Computed values

TiRuCoAl (Pmmm) by DFT-PBEsol → lowest optical phonon frequency at Γ (imaginary shown as negative) 198.8 1/cm
Fe5Co2Ni (R3m, #160) by DFT-PBEsol → lowest optical phonon frequency at Γ (imaginary shown as negative) 141.6 1/cm
WRh7 (Fm-3m) by GFN1-xTB (tight binding) → lowest optical phonon frequency at Γ (imaginary shown as negative) 92.81 1/cm
IrRuO3 (Pm-3m) by BEEF-vdW (remark: doubtful) → lowest optical phonon frequency at Γ (imaginary shown as negative) -195.1 1/cm, optical reflectance for 589 nm light 66.75 %, optical constant n at 589 nm 0.973, extinction coefficient k at 589 nm 2.795, optical constant n at 193 nm 1.491, extinction coefficient k at 193 nm 1.623
C15 yttrium dialuminide by MACE-MPA-0 (machine-learned potential) → lowest optical phonon frequency at Γ (imaginary shown as negative) 113.9 1/cm
Ti5Nb4Ir (P4/mmm, #123) by DFT-r2SCAN → lowest optical phonon frequency at Γ (imaginary shown as negative) 42.08 1/cm
Mg2ZnGeO4 (C2/m) by MACE-MPA-0 (machine-learned potential) → lowest optical phonon frequency at Γ (imaginary shown as negative) -103.7 1/cm
EuZnGa2 (Cmcm, #63) by MACE-MPA-0 (machine-learned potential) → lowest optical phonon frequency at Γ (imaginary shown as negative) 54.15 1/cm